First-principles data

| formula | symmetry | case | functional | remark | result |
|---|---|---|---|---|---|
| LuO6Sc2Y | R3 | neutral Sc on the Lu site, supercell of 40 atoms | optB88-vdW | - | calculated width of the largest electronic gap close to EF 4.368 eV; calculated highest occupied to lowest unoccupied eigenvalue gap 4.368 eV |
| CaAuZn3 | Cmcm | (110) surface, 10.2 Å film | vdW-DF3-opt2 | doubtful: it includes the strain energy of another functional's geometry | surface energy σ 0.9 J/m² |